Calculated properties

We ran PBEsol (partly with r²SCAN force constants) + T-matrix and Boltzmann transport on Sr on Si's site in beta-Si3N4 in P63/m (charge -2, Sr relaxed off the site, like an interstitial beside a vacancy, no free-carrier scattering, 1e20 defects/cm³, averaged over directions) (remark: the same calculation in r2SCAN missed its lab check on dopants that give free carriers; the defect's scattering is probably a little low; this method makes the pure crystal's conductivity far too high; a defect's relative effect may be much too large) and found that its reduction of the lattice thermal conductivity at 300 K is 68 %.